{"formula": "pyrite-type PtP2", "sg": "Pa-3", "case": "neutral H interstitial, 24-atom cell", "xc": "LDA", "computed largest gap near E_F [eV]": 0.743, "computed ε(lowest unoccupied) − ε(highest occupied) [eV]": 0.000}
{"formula": "Co2NiTa", "case": "slab cut parallel to the (0001) plane, slab thickness of about 12 Å, indexed in the ordered cell, Co atoms nearest the surface replaced with Cu", "xc": "r2SCAN", "N(E) within ~0.2 eV of E_F [states/eV per atom]": 0.657}
{"formula": "CdZn3Sn2O8", "sg": "R-3m", "case": "neutral Zn-on-Sn antisite, 28-atom cell", "xc": "TASK", "net spin magnetization integrated over the cell [Bohr magnetons]": 1.998, "max. atomic spin moment m_s [Bohr magnetons]": 0.355}
{"formula": "CuAl2-type NiTa2", "xc": "PBEsol", "N(E) within ~0.4 eV of E_F [states/eV per atom]": 0.910}
{"formula": "(10-11)-oriented CrMgO3 surface", "sg": "R-3, No. 148", "case": "8.2 Å slab", "xc": "r2SCAN", "γ_surf [J/m^2]": 1.38}
{"formula": "Ta8V8Fe5Co3", "sg": "P422", "xc": "LDA", "remark": "doubtful: it includes the strain energy of another functional's geometry", "formation energy referenced to the P4/nbm phases of TaVCo and TaVFe [meV atom⁻¹]": -0.246}
{"formula": "Mn2Pd6Sn", "sg": "P-1, No. 2", "xc": "r2SCAN", "N(E) within ~0.4 eV of E_F [states/eV per atom]": 0.434, "max. atomic spin moment m_s [Bohr magnetons]": 4.088}
{"formula": "chalcopyrite zinc tin diarsenide", "case": "point defect Ge_{As}, 1/16 substitution", "xc": "PBEsol", "substitutional energy [eV]": 0.85}
{"formula": "(010)-oriented BiCuO2 surface", "sg": "C2/m, No. 12", "case": "7.2 Å slab", "xc": "r2SCAN+D3(BJ)", "E_vac − E_CBM [eV]": 2.95}
{"formula": "(100)-oriented I3K2Rb surface", "sg": "Immm, No. 71", "case": "10.0 Å slab", "xc": "PBEsol", "IP [eV]": 5.38}
{"formula": "In6Al7", "sg": "R-3m", "case": "(10-11) surface, 14.3 Å film", "xc": "PBEsol", "computed band gap [eV]": 0.00}
{"formula": "(100)-oriented Br2Cl4K2Ru surface", "sg": "I4/mmm, No. 139", "case": "10.4 Å slab", "xc": "r2SCAN", "E_vac − E_CBM [eV]": 5.89}
{"formula": "CsRb4I5", "sg": "R-3m", "case": "Tl substituting for Rb (site 2 of 2), 1 in 12", "xc": "vdW-DF3-opt2", "substitutional energy [eV]": 1.86}
{"formula": "Cd5Pb2Te7", "sg": "P1, No. 1", "case": "neutral point defect V_{Te} (site 7 of 7), 28-site supercell, all Δμ = 0 relative to the elemental phases", "xc": "PBEsol", "formation enthalpy [eV]": 1.98}
{"formula": "(001)-oriented BaIn2Ir surface", "sg": "Cmcm, No. 63", "case": "8.1 Å slab", "xc": "BEEF-vdW", "N(E) within ~0.2 eV of E_F [states/eV per atom]": 0.688}
{"formula": "pyrochlore Mn2O7Sc2", "case": "point defect Re_{Mn}, 1/8 substitution", "xc": "r2SCAN+rVV10", "remark": "doubtful", "computed largest gap near E_F [eV]": 0.710}